Al3 Cu1 N2 S2 [P-4m2] was studied in PBEsol, where its formation energy equals -1.0 eV per atom. Ag2 Al1 F6 Na1 [Fm-3m] was studied in MS0, where its formation energy equals -2.4 eV per atom. Ag4 In1 [I4/m] was studied in r2SCAN, where its formation energy equals 0.0 eV per atom. Within PBEsol, As4 Au2 Ba3 Zn2 [P-3m1] is found to have a formation energy of -0.8 eV per atom. Within vdW-DF-cx, Co2 Ge1 Rh1 Y2 [C2/m] (remark: doubtful: it includes the strain energy of another functional's geometry) is found to have a formation energy of -0.6 eV per atom. Cu1 Li1 Mg2 O8 V2 [Amm2] was studied in LDA (remark: doubtful: it includes the strain energy of another functional's geometry), where its formation energy equals -2.6 eV per atom. In experiments on VB (Cmcm), the formation enthalpy is -138.49 kJ/mol (298 K). Within r2SCAN-L, CrB-type VB [Cmcm] is found to have a formation energy of -0.8 eV per atom. Experimentally, MgMoO4 (C2/m) has a formation enthalpy of -1400.8 kJ/mol, or -2.4197 eV/atom (298 K). Within TM, wolframite-type MgMoO4 [P2/c] is found to have a formation energy of -2.4 eV per atom.